Simulation summary

α-SnTe was studied in r2SCAN meta-GGA, where its enthalpy of formation equals -0.27 eV per atom. Measurements on SnTe (Fm-3m) find a formation enthalpy of -60.67 kJ/mol.
Ba2MgB6O12 in R-3 was studied in r²SCAN+rVV10, where its enthalpy of formation equals -2.91 eV per atom.
tetragonal Rh2BaGe2 in I4/mmm, no. 139 was studied in r2SCAN meta-GGA, where its enthalpy of formation equals -0.82 eV per atom.
Within r2SCAN meta-GGA, MnPd12Cu6 in R-3 is found to have an enthalpy of formation of -0.13 eV per atom.
Within r²SCAN+rVV10, tetragonal In2GeTe in I-42d, no. 122 is found to have an enthalpy of formation of -0.21 eV per atom.
Within r2SCAN meta-GGA, CaBe2Ge2-type Ir2LaSi2 is found to have an enthalpy of formation of -1.10 eV per atom.
Within r2SCAN meta-GGA, B2 CuSc is found to have an enthalpy of formation of -0.27 eV per atom.
trigonal ThLi2N2 in P-3m1, no. 164 was studied in r2SCAN meta-GGA, where its enthalpy of formation equals -1.21 eV per atom.
orthorhombic HfY4N5 in Immm, no. 71 was studied in r2SCAN meta-GGA, where its enthalpy of formation equals -1.96 eV per atom.
Within r²SCAN+U, monoclinic W16SnSr7O48 in Cm, no. 8 is found to have an enthalpy of formation of -2.39 eV per atom.
tetragonal Si3P4 in I-42m, no. 121 was studied in r2SCAN meta-GGA, where its enthalpy of formation equals -0.15 eV per atom.
Within r²SCAN+rVV10, monoclinic Sn2Cd2Sb3P in C2, no. 5 is found to have an enthalpy of formation of -0.07 eV per atom.
Within r²SCANh, tetragonal Hg2GeTe4 in I-4, no. 82 is found to have an enthalpy of formation of -0.18 eV per atom.
MoNi5 in P-62m was studied in r2SCAN meta-GGA, where its enthalpy of formation equals 0.01 eV per atom.
orthorhombic Ti2HfO in Cmmm, no. 65 was studied in r2SCAN meta-GGA, where its enthalpy of formation equals -1.55 eV per atom.
Within r²SCAN+rVV10, monoclinic AgSeO3 in C2/m, no. 12 is found to have an enthalpy of formation of -0.56 eV per atom.
orthorhombic BiNi2Y2 in Cmmm, no. 65 was studied in r2SCAN meta-GGA, where its enthalpy of formation equals -0.58 eV per atom.
tetragonal Ir16Hf15La8Sr in P-4m2, no. 115 was studied in DFT (PBEsol), where its enthalpy of formation equals -0.70 eV per atom.
Within rev-vdW-DF2, Cu2Zn in P-3m1 is found to have an enthalpy of formation of -0.03 eV per atom.
Within r²SCAN+rVV10, tetragonal Sn2KBr5 in I4/mcm, no. 140 is found to have an enthalpy of formation of -1.14 eV per atom.
tetragonal CdZrAs2O8 in I-4m2, no. 119 was studied in r2SCAN meta-GGA, where its enthalpy of formation equals -1.98 eV per atom.
full-Heusler MnRu2Si was studied in r2SCAN meta-GGA, where its enthalpy of formation equals -0.56 eV per atom.
Within r2SCAN meta-GGA, Ti6Ga2C in P-3m1 is found to have an enthalpy of formation of -0.53 eV per atom.
rhombohedral ZnPd4 in R-3m, no. 166 was studied in r2SCAN meta-GGA, where its enthalpy of formation equals -0.21 eV per atom.